First-principles data

Crystal	Space group	Case	Functional	Remark	Result
orthorhombic SrO3 (strontium oxide)	Aea2, #41	(100) facet, 14.7 Å thick	HSE12	doubtful: it includes the strain energy of another functional's geometry	surface energy 0.49 J/m^2
stibnite Sb2S3	Pnma	Be substituting for Sb (5-fold site), 1 in 16	r2SCAN	doubtful: it includes the strain energy of another functional's geometry	substitutional energy 0.06 eV